HISS predicts that C incorporated on the O sublattice (CO) in monoclinic HfO₂ [P2₁/c, monoclinic] (O site with 3 Hf ligands, mean bond length 2.08 Å, net spin moment 0 μB when the charge is +2 and 1 μB when it is +1, metastable geometry at charge +2) (remark: one charge is never the lowest (negative U); the spin is unsure; a lower electronic state was found; the host also self-traps holes; such values missed their lab check) has an emission width at 0 K (hole capture at charge +1) of 0.58 eV.